Simulation summary

InAg₃Br₂Cl₆ in No. 12 by r2SCAN+rVV10 -> net magnetic moment 0.00 μB/atom
MnK₂Cl₄ in No. 14 by r2SCAN+U+rVV10 -> net magnetic moment 0.71 μB/atom